We ran ωB97M-V//ωB97X-D3(BJ) on the gas-phase electron-impact dissociative ionization e + SiCl2(CO) → SiCl(CO)⁺ + Cl + 2e (remark: not checked against measurements) and found that its thermochemical threshold energy at 0 K is 11.26 eV.

When Cl atom elimination upon electron attachment to isolated AgCl(PH3) yielding Ag(PH3)⁻ as fragments held weakly together is calculated with ωB97M-V//ωB97X-D3(BJ) (remark: not checked against measurements), the thermochemical threshold energy at 0 K is 3.33 eV.